DFT results

* RhPt5Pd4 (P4/mmm), (101) surface, 10.9 Å film: r2SCAN+SOC work function 4.97 eV
* Mo1 Ta1 (P4/nmm), (1 0 0) surface plane, 4.8 Å film: r2SCAN+SOC work function 3.80 eV
* Al3 Nb2 Ru1, (10-10) thin film, about 13 Å thick (on the ordered crystal's own axes), with Ti for the outermost Al: PBEsol work function 3.95 eV
* Fe2 Nb1 V1 (P4/mmm), (1 1 0) surface plane, 3.9 Å film: PBEsol (remark: doubtful) work function 4.36 eV
* Ag1 Ca2 Y1 (P4mm), (1 1 0) surface plane, 10.3 Å film: r2SCAN work function 2.92 eV
* Cu1 Ni1 Rh1 Ta1 (I-4m2), (1 0 0) surface plane, 5.7 Å film: PBEsol work function 4.66 eV
* MgPt5Ag2 (I4/mmm), (100) surface, 7.9 Å film: PBEsol work function 5.02 eV
* Ba1 Ga2 Si2 (Cmcm), (1 0 0) surface plane, 6.4 Å film: r2SCAN work function 3.67 eV
* Cu1 Ni3 Y2 (P6$_{3}$/mmc), (10-10) surface plane, 8.8 Å film: N12 work function 2.76 eV
* Au8 Mg2 Pd1 (C2/m), (0 0 1) surface plane, 18.6 Å film: PBEsol work function 4.81 eV
* Mn1 Sc1 Si1 (P4/nmm), (1 0 0) surface plane, 9.4 Å film: r2SCAN (remark: doubtful) work function 3.79 eV
* VMo4 (C2/m), (001) surface, 8.0 Å film: LDA work function 4.24 eV
* Co2AgSn4 (R-3m), (10-11) surface, 3.6 Å film: r2SCAN work function 4.33 eV
* Mo1 Nb4 (I4/m), (1 1 0) surface plane, 20.6 Å film: PBEsol work function 3.78 eV
* MgAgCu (P4/nmm), (001) surface, 10.0 Å film: LDA work function 4.51 eV
* Ir2 Si1 Sr2 (C2/c), (0 1 0) surface plane, 9.2 Å film: r2SCAN work function 2.90 eV